Computed values

1. VAsO4 (Pnna): r²SCAN D_calc 4.40 g/cm³
2. TiTaO4 (Cmm2): r2SCAN+U D_calc 7.09 g/cm³
3. Bi2CoTiO6 (Pm): r2SCAN+U D_calc 7.44 g/cm³
4. AgAsSe (Pnma): r2SCAN+rVV10 D_calc 5.78 g/cm³
5. Ba2MgAu4In3 (P-4m2): r²SCAN D_calc 9.07 g/cm³
6. ordered In1.5Ga0.5O3 (Cmc21): r²SCAN D_calc 6.99 g/cm³
7. silver orthogermanate (P-1): r²SCAN D_calc 7.21 g/cm³
8. barium hafnium sulfide (R-3c): r²SCAN D_calc 5.54 g/cm³
9. CrFe5Al4 (P4/mmm): r²SCAN D_calc 5.95 g/cm³
10. C4H4AgF4N2NbO (Cmce): r2SCAN+rVV10 (remark: elastically unstable) D_calc 3.08 g/cm³
11. Ba8Ag2In (C2/m): r²SCAN (remark: elastically unstable) D_calc 4.63 g/cm³
12. C18H6Ag2N14 (P21/c): r2SCAN+rVV10 D_calc 2.23 g/cm³